According to r2SCAN, an O atom (bonded to 3 Ga; 3.31 Å from the defect) at interstitial H (charge +1; as a hydroxyl; nearest metals Ga at 2.3 Å, Ga at 2.3 Å, Ga at 2.5 Å, Ga at 3.3 Å and Ga at 3.3 Å) in amorphous gallium-zinc oxide (5:1 Ga:Zn) (remark: such values missed their lab check; a learned potential made the glass) has a ¹⁷O NMR quadrupolar coupling parameter C_Q of 4.52 MHz and an electric field gradient asymmetry parameter of 0.49.

According to binary-encounter-Bethe (BEB) theory on G0W0 levels//ωB97X-D3(BJ), gaseous RuOF4 (name: tetrafluorooxoruthenium) (remark: not checked against measurements) has a maximum total ionisation cross section by electron impact of 10.4 Å² and an electron impact energy at maximum σ_ion of 114 eV.

According to rev-vdW-DF2, an ordered monolayer of the phosphonic acid C6H2F5O3P (R-PO(OH)2 → RPO3H* + H*, R = pentafluorophenyl, H* on a surface anion) on bare monoclinic WO3(001) (1.84 molecules per nm², 1 per cell) (remark: not checked against measurements; protons moved, so the layer isn't quite the equation's product) has an average reaction energy per adsorbate (uncoated surface and gas as reference, negative = favourable) of -2.15 eV and a grafting energy per unit area from the vapour onto the ungrafted surface (negative = favourable) of -4.0 eV/nm².

According to r2SCAN on r2SCAN+rVV10 geometries, one HF molecule in GeS2 (amorphous) (at one cell's bottleneck, in a ring of 8 Ge and 8 S atoms, centred 2.41 Å from the nearest atom of the undisturbed glass, closest contact H to S 1.97 Å) (remark: not checked against measurements; a learned potential made the glass) has a permeation barrier (highest point on the lowest-barrier path through the glass, relative to the free gas) of 0.09 eV and an Ea for diffusion (highest transition state on the easiest route through the glass vs. the most stable site) of 0.46 eV.

At the PBEsol on HSE06 geometries level, the Cd_Al defect in alpha-Al2O3 (charge +1, spin 1, about C3 symmetry, nucleus: Cd with 6 O at 2.04 to 2.15 Å, part of the defect, 2.15 Å from the atom with the most spin) (remark: the isotropic part lacks core polarization) shows an isotropic hyperfine parameter a(¹¹¹Cd) of 198 MHz and an axial part (A∥ − a_iso)/2 of the cadmium-111 hyperfine interaction of 3.73 MHz.

According to PBEsol (partly with r2SCAN force constants) + T-matrix, V on C's site in 3C-SiC (F-43m) (charge +1, 2 unpaired electrons, V relaxed off the site, like an interstitial beside a vacancy) (remark: not checked against measurements; the defect's scattering is probably a little low; a charged defect's resonance can depend on the cell's size; leaves out scattering by the defect's spin or reorientation; sensitive to a small gap between the defect's levels) has a lowest-lying phonon scattering resonance frequency, phase-shift derived, sharp or broad of 3.1 THz.

At the r2SCAN with semicore states level, an In atom (bonded to 6 O at 2.12 to 2.31 Å) in In-Ga-Zn oxide (amorphous, 3:1:1 metal atomic ratio) (quenched, defect-free, sample ID 5) (remark: such values missed their lab check, which had only other elements; a learned potential made the glass) shows a ¹¹⁵In nuclear quadrupole coupling constant (C_Q) of 188 MHz.

According to PBE0-D3(BJ)/SMD//B3LYP-D4, the aqueous cleavage of the Si-Si bond of SiHF2-SiH3 (a cluster model of silicon) by HF2⁻ with NH4⁺ (3 further explicit waters, etchant at 1 mol/L, its parts already together, associative path) (remark: this method missed its lab check; the change with temperature is unreliable) has a base-10 logarithm of the per-bond Eyring rate in s⁻¹ at 80 °C and a pre-associated etchant concentration of 1 mol L⁻¹ of 1.3.

According to r2SCAN with semicore states, an In atom (bonded to 5 O at 2.09 to 2.18 Å) in amorphous indium-gallium oxide (1:2 In:Ga) (quenched, defect-free, sample ID 5) (remark: such values missed their lab check, which had only other elements; a learned potential made the glass) has a ¹¹⁵In nuclear quadrupole coupling constant (C_Q) of 198 MHz.

According to r2SCAN+rVV10, an S vacancy with added NH near the interface of amorphous HfO2 on monolayer WS2 (1.5 Å into the monolayer WS2 from interface 1) (remark: one site in one model; the passivant doesn't stay bonded at the defect; includes a wider rearrangement of the stack; the same calculation in HSE06 missed its lab check) has a CTL (+1/0) referenced to the VBM of single-layer WS2 of 0.20 eV.

At the HSE06-D3(BJ) on r2SCAN+rVV10 geometries level, a parallel bilayer of GaSe-type AlS on GaS in AbbA CaaC stacking (stacking notation starts at the bottom, capitals mark anions, common in-plane lattice imposed on the layers) (remark: not checked against measurements; sensitive to the layer spacing, which this method didn't relax) shows a ΔE_stack w.r.t. AbbA BccB of -0.78 meV per unit cell.

At the r2SCAN+rVV10 on rescaled rev-vdW-DF2 geometries level, outward H diffusion at ZrSi2(021) (Si-terminated) (axes c < a < b, the most weakly bound atom of an adsorbed layer of 9.8 H atoms/nm² (6 per cell), with the others left on the surface, from its most stable site up to 2.58 Å deep to that on the surface) (remark: not checked against measurements) shows an overall activation energy (no ZPE) of 0.24 eV.

At the HSE06 level, an O vacancy capturing one H in amorphous In-Zn-O (In:Zn = 1:5) (mean of 7 sites, each with 4 Zn nearest neighbours) (remark: a learned potential made the glass; not checked against measurements; leaves out levels buried in the valence band; some of its traps are shallow in r2SCAN, and may ionise in a larger cell) shows an EKS − E_CBM for the filled defect level, q = -1 of -0.53 eV.

According to B3LYP-D4/C-PCM, the intermediate in the aqueous oxidation of the Ge-Ge bond of GeH(OH)2-GeH3 (a cluster model of germanium) by H2O2 with NH3 (3 further explicit waters, etchant at 1 mol/L, its parts already together, multistep oxidation; at this point: adduct) has a germanium–germanium separation along the bond to the leaving group of 2.450 Å.

At the HISS level, the (H_i + Ta_Hf) complex in monoclinic HfO2 (spin magnetic moments of 1 and 2 μB in charge states -1 and -2, respectively, metastable in charge state -1) (remark: the pair isn't bound at some charges; such barriers missed their lab check, and real ones can be far lower) shows a classical electron-capture energy barrier from the crossing of the configuration-coordinate curves, initial charge -1 of 0.03 eV and a Marcus activation energy for electron capture by the defect in charge state -1 of 0.03 eV.

According to optB88-vdW//rev-vdW-DF2, the step Hf(CH3O)* + H* → Hf* + CH3OH* on Si-terminated HfSi(210) with axes ordered b < c < a (remark: this method puts whole depositions too far uphill) has a surface reaction energy ΔE, each adsorbate in its own cell of 1.63 eV.

At the level of a collision-limit estimate on r2SCAN-D4//PBE0-D3(BJ), the gas-phase reaction [ZnH(OMe)]2 → 2 ZnH(OMe) (remark: not checked against measurements) shows a log10 of the upper-bound first-order rate constant (s⁻¹) in the high-pressure limit at 200 °C of -0.1, a log10 of the upper-bound first-order rate constant (s⁻¹) in the high-pressure limit at 300 °C of 3.1 and a log10 of the upper-bound first-order rate constant (s⁻¹) in the high-pressure limit at 400 °C of 5.3.

At the r2SCAN with HSE06 band edges level, the Pb_Li defect in ferroelectric LiO3Ta (R3c, no. 161) (remark: such peaks were too low in GaN) shows a luminescence peak if a centre of charge +3 captures an electron radiatively of 1.43 eV.

At the HSE06-D3(BJ)//r2SCAN+rVV10 level, the reaction CH2* → CH* + H* (decomposition of an adsorbed fragment; the group's H moves to a surface Ge atom that is two bonds from its site) bridging the two atoms of one dimer (Ge and Ge) on otherwise clean Ge(001)-2×1 (2.56 nm² cell) (remark: not checked against measurements; the initial surface has a lower form; the surface rearranged as it relaxed) shows a reaction energy for forming the product at the most favourable site found of 0.77 eV.

According to PBEsol on r2SCAN geometries, Ag on Zr's site in ZrC (Fm-3m) (remark: not checked against measurements) has a solution energy of Ag relative to bulk Ag and bulk Zr of 7.30 eV.

According to HISS + transition-state theory with r2SCAN prefactors, (O2)_i in amorphous In–Ga–Zn–O (In:Ga:Zn = 1:1:2) (mean of void-adjacent sites) (remark: a learned potential made the glass; not checked against measurements; it may sooner change its charge at most sites; a lower hop is often missed; one hop doesn't show how mobile it is) has a decimal logarithm of the lowest-barrier O2 hopping rate per second at 100 °C, charge 0 of -13.2, a decimal logarithm of the lowest-barrier O2 hopping rate per second at 250 °C, charge 0 of -5.9 and a decimal logarithm of the lowest-barrier O2 hopping rate per second at 400 °C, charge 0 of -1.9.

At the r2SCAN level, the O_i defect in InP (q = 0, point group C1, approximately Cs) (remark: the defect has a further local mode, which wasn't calculated) shows a length of the O–P bond at the defect center in a supercell of 64 lattice sites with single-k-point sampling of 1.583 Å and a net spin magnetic moment of 0 μ_B.

At the optB88-vdW//rev-vdW-DF2 level, the dissociation of adsorbed MoO2Br2 into adsorbed MoOBr2 and O on NH-precovered Mo(110) (10.7 NH per nm²) (1.12 nm² of surface per periodic cell) (remark: the same calculation in rev-vdW-DF2 missed its lab check on clean surfaces' barriers; the barrier may be far too high, as the path may not begin at the reactant's lowest pose; the layer rearranges into a higher form than its reference, and a lower one may exist) shows an apparent activation barrier, referenced to the gas-phase reactant of -1.84 eV and a ΔETS relative to the clean surface (gas-phase reference for both) of 3.19 eV.

According to r2SCAN with semicore states, an O atom (bonded to 1 In, 1 Ga and 2 Zn at 1.83 to 2.29 Å) in In-Ga-Zn oxide (amorphous, 3:2:1 metal atomic ratio) (quenched, defect-free, sample ID 3) (remark: such values missed their lab check; a learned potential made the glass) has a ¹⁷O NMR quadrupolar coupling parameter C_Q of -2.66 MHz.

At the HSE06 level, Al on Hf's site in a stack of amorphous HfO2 between TiN(001) electrodes (5.2 Å from the electrode's outer plane at interface 1, in the amorphous HfO2, at a site bonded to 6 O, 8.6×10¹³ per cm²) (remark: one site in one model; a hybrid's energy for a metal is a doubtful reference; not checked against measurements) shows a defect formation energy, Fermi level at that of the electrode, fcc Al and hcp Hf references of 0.43 eV.

According to harmonic transition-state theory on rev-vdW-DF2, Si3H8(ads) → SiH3SiH2(ads) + SiH3(ads) on the Si-terminated (111) surface of CoSi2 at a PF3 precoverage of 1.8 nm⁻² (1.12 nm² of surface per periodic cell) (remark: this method missed its lab check on clean surfaces' barriers) has a log10 k_fwd (s⁻¹) at 200 °C of 2.6, a log10 k_fwd (s⁻¹) at 300 °C of 4.1, a log10 k_fwd (s⁻¹) at 400 °C of 5.1 and a log10 of the probability of reaction per impinging gas molecule at 300 °C, provided the layer does not block it of -7.3.

According to DD-PBE0 on HSE06 geometries, the (Ge_Al + Ge_Al) complex in AlN (charge -1, spin 1/2, about Cs symmetry, nucleus: Ge with 4 N at 1.88 to 2.01 Å, part of the defect and with the most spin) (remark: this charge is never the stable one) has a ⁷³Ge NQCC (eQV_zz/h) of -35.0 MHz and a net spin within the atom's Voronoi cell of 0.281 electrons.

At the r2SCAN on HSE06 geometries level, the Mo_C defect in diamond (C) (charge +1, spin 1/2, about C2v symmetry, nucleus: C with 3 C at 1.50 to 1.54 Å and 1 Mo at 1.86 Å, 1.86 Å from the atom with the most spin, mean of 2 alike) (remark: in a test radical the isotropic part was over 25% off the all-electron value) shows a ¹³C isotropic hyperfine parameter a_iso of -12.1 MHz and a dipolar ¹³C hyperfine coupling constant T (A∥ = a_iso + 2T) of -1.13 MHz.

According to r2SCAN+rVV10 with PBEsol's Born charges and ε∞, a (111) superlattice composed of the perovskites SrZrO3 and BaZrO3 ((3/1) cation-plane superlattice, fully relaxed to zero stress, SG P21, pseudocubic setting a ≤ b ≤ c, single-domain, 0 K, constant strain) (remark: not checked against measurements; the cell is polar, so this may be a frozen ferroelectric's response) has a ⟨εs⟩ of 36.8, a static k value (out of plane) of 39.6, an a-axis static dielectric constant of 37.7, a static permittivity in the b direction of 36.4 and a static relative permittivity along the c axis of 36.4.

According to r2SCAN, the H_i defect in cubic AsB (net magnetization 0 μB (q = +1), 1 μB (q = 0)) (remark: such energies were too low in their lab check) has a vertical luminescence energy for conduction-band electron capture, initial defect charge +1 of 0.83 eV, a vertical excitation energy from the defect level to the CBM, initial charge state 0 of 1.20 eV, a vertical luminescence energy for valence-band hole capture, initial defect charge 0 of 0.17 eV and an E_opt (vertical), hole photoionization to the valence band from charge +1 of 0.55 eV.

At the r2SCAN on HSE06 geometries level, Tc on Ga's site in beta-Ga2O3 (C2/m) (charge +1, spin 3/2, on the Ga site with 6 O at a mean 2.00 Å, about Cs symmetry, nucleus: Tc with 6 O at 1.97 to 2.05 Å, part of the defect and with the most spin) (remark: transition-metal guests' couplings missed their lab check; the orbital term is left out, and may be large) shows an isotropic ⁹⁹Tc hyperfine coupling a of -334 MHz and a technetium-99 anisotropic hyperfine coupling b (A∥ = a + 2b) of 3.63 MHz.

At the HSE06 level, substitutional zinc (Zn_Si) near the interface in an amorphous SiO2-on-InGaZnO4 stack, both layers amorphous (2.3 Å from interface 1 in a-SiO2, coordinated by 4 O) (remark: one site in one model; includes a wider rearrangement of the stack; involves a charge at which the stack's own anions bond to each other; not converged with the cell's size; this method missed its lab check) shows an ε(+2/+1) − E_VBM, a-InGaZnO4 of 0.90 eV, an energy from the +2/+1 transition level up to the amorphous InGaZnO4 CBM of 1.73 eV, an ε(+2/+1) − E_VBM, a-SiO2 of 1.43 eV, an energy from the +2/+1 transition level up to the amorphous SiO2 CBM of 6.04 eV, an ε(+1/0) − E_VBM, a-InGaZnO4 of 1.39 eV and an energy from the +1/0 transition level up to the amorphous InGaZnO4 CBM of 1.23 eV.